Calculated properties

ZrTaCu2 in P4mm by r2SCAN => average DOS within approximately ±0.4 eV of the Fermi level 0.833 states/eV per atom
trigonal V₄HfS₅Se₅ in #156 by PBE+D3(BJ) (remark: doubtful) => average DOS within approximately ±0.4 eV of the Fermi level 0.600 states/eV per atom, spin polarisation in the vicinity of the Fermi level 33.91 %
hexagonal Pb₃Pd₈Si in #187, under 4 GPa pressure by LDA => average DOS within approximately ±0.4 eV of the Fermi level 0.464 states/eV per atom
monoclinic NiCoO₂ in #10, biaxial ε∥ = +1.6%, (100) plane by PBE (remark: doubtful) => average DOS within approximately ±0.4 eV of the Fermi level 0.854 states/eV per atom
hexagonal Th₅Sb₃ in #193, under 8 GPa pressure by AM05 => average DOS within approximately ±0.4 eV of the Fermi level 1.047 states/eV per atom
spinel magnesium ferrite by AM05 (remark: not the ground state) => average DOS within approximately ±0.4 eV of the Fermi level 0.647 states/eV per atom, spin polarisation in the vicinity of the Fermi level -1.80 %, largest atomic spin magnetic moment 3.876 μ_B; vs expt.: ordered moment 2.48 μB (spinel, for Fe, Fe3+ on octahedral B site, 14 mol% Mg on A sites, neutron diffraction)
monoclinic AlP₂N₃ in #12 by rev-vdW-DF2 (remark: doubtful) => average DOS within approximately ±0.4 eV of the Fermi level 0.161 states/eV per atom
orthorhombic CrWNb₂N₄ in #25 by optB88-vdW => average DOS within approximately ±0.4 eV of the Fermi level 0.378 states/eV per atom, spin polarisation in the vicinity of the Fermi level 26.74 %, largest atomic spin magnetic moment 1.133 μ_B
polydymite (trinickel tetrasulfide) by WC => average DOS within approximately ±0.4 eV of the Fermi level 0.626 states/eV per atom
monoclinic Ta₂N₂PCl in #7, under biaxial strain of +2% in the (010) plane, other dimensions fixed by PBE => average DOS within approximately ±0.4 eV of the Fermi level 0.277 states/eV per atom, total energy per atom referenced to zero strain 10.69 meV atom⁻¹, direction-averaged in-plane stress σip (positive for tension) 5.761 GPa
trigonal W₃NbS₂Se₆ in #156, biaxial ε∥ = +3.6%, (0001) plane by r2SCAN+D3(BJ) => average DOS within approximately ±0.4 eV of the Fermi level 0.217 states/eV per atom, total energy per atom referenced to zero strain 38.28 meV atom⁻¹, direction-averaged in-plane stress σip (positive for tension) 7.977 GPa
orthorhombic IrTaSi in #62 by PBEsol => average DOS within approximately ±0.4 eV of the Fermi level 0.316 states/eV per atom
ScNbB2 in Pmc21 by PBEsol => average DOS within approximately ±0.4 eV of the Fermi level 0.527 states/eV per atom
orthorhombic NiMnP in #62 by LDA => average DOS within approximately ±0.4 eV of the Fermi level 0.695 states/eV per atom, spin polarisation in the vicinity of the Fermi level -41.42 %, largest atomic spin magnetic moment 1.719 μ_B
monoclinic Al₈Cu₃Rh in #5, biaxial ε∥ = -1.2%, (001) plane by optB88-vdW => average DOS within approximately ±0.4 eV of the Fermi level 0.352 states/eV per atom
trigonal In₃NAsSb in #156, under 1.5 GPa pressure by PBEsol => average DOS within approximately ±0.4 eV of the Fermi level 0.153 states/eV per atom